We ran PBE0-D3(BJ) on gaseous Hf(OMe)4(NHMe2) and found that its shortest Hf-O distance (centre to ligand) is 1.923 Å, its longest Hf-O distance (centre to ligand) is 1.963 Å, its Hf-N distance (centre to ligand) is 2.428 Å, its intrinsic atomic orbital charge on the central Hf is 1.57 e and its Bader charge on the central Hf is 2.69 e.